Simulation summary

At the transition-state theory on HSE06-D3(BJ)//r²SCAN+rVV10 with a CCSD(T) cluster correction level, the reaction O-H* + O-P(NMe2)2* → (O)2P(NMe2)* + HNMe2 (later ligand exchange; following O-H* + P(NMe2)3 → O-P(NMe2)2* + HNMe2; the grafted P is bonded to one O of the surface) on amorphous SiO₂ with a surface OH density of 4.1 nm⁻² (cell area 1.45 nm²) (remark: r2SCAN+rVV10 missed its lab check on barriers; a lower path may exist; one patch of a glass that a learned potential made) shows a log10 of the first-order rate constant for barrier crossing in 1/s at 100 °C of -5.3, a log10 of the first-order rate constant for barrier crossing in 1/s at 200 °C of -1.2, a log10 of the first-order rate constant for barrier crossing in 1/s at 300 °C of 1.4 and a log10 of the first-order rate constant for barrier crossing in 1/s at 400 °C of 3.3.